Calculated properties

ordered Mg₀.₅Zn₀.₅O [P3m1], +4.5% [0001] uniaxial strain
functional: LDA
electron band mass: 0.25 mₑ

LiMgAs [F-43m]
functional: LDA+SOC
electron band mass: 0.30 mₑ

CsAu [Pm-3m], +2.4% biaxial strain parallel to (110), zero out-of-plane strain
functional: RPBE+D3
remark: doubtful
electron band mass: 0.33 mₑ

zinc-blende BP [F-43m], +3.38% shear strain between [110] and [001]
functional: optB88-vdW
electron band mass: 0.34 mₑ
expt.: unstrained BP (zincblende, F-43m): electron mass = 0.67 m_e (300 K)

diamond (C)
functional: GLLB-SC
electron band mass: 0.39 mₑ
expt.: electron mass = 0.386 m_e (diamond, single crystal, conductivity, time-resolved cyclotron resonance)

Cu₃Al₂InO₆ [C2/m]
functional: revPBE+D3
electron band mass: 0.57 mₑ

Mg₃S₂Se [I-4m2]
functional: PBEsol
electron band mass: 0.23 mₑ

AlBN₂ [P-4m2], ε_biax = -2% in the (110) plane
functional: optB88-vdW
electron band mass: 0.43 mₑ

cristobalite-like BPO₄
functional: r²SCAN
electron band mass: 0.56 mₑ

rock-salt PbSe, ε_biax = +1.5% in the (001) plane
functional: PBEsol
remark: doubtful: the gap is so narrow that the bands may be inverted
electron band mass: 0.11 mₑ
expt.: unstrained PbSe (Fm-3m): electron mass = 0.07 m_e (300 K)

ordered Ge₀.₅Si₀.₅C [R3m], ε_biax = +2.4% in the (0001) plane
functional: GFN1-xTB (tight binding)
electron band mass: 0.36 mₑ

ordered Ga₀.₅Al₀.₅P [P3m1]
functional: PBEsol
electron band mass: 0.28 mₑ

zinc-blende SiGe [F-43m], -0.5% biaxial strain in the (001) plane
functional: LDA
electron band mass: 0.26 mₑ

NaNbN₂ [R-3m]
functional: PBE
electron band mass: 0.63 mₑ

B1 LiCl, at 4 gigapascals
functional: r²SCAN
electron band mass: 0.42 mₑ

antifluorite Rb₂S [Fm-3m]
functional: PBEsol
electron band mass: 0.33 mₑ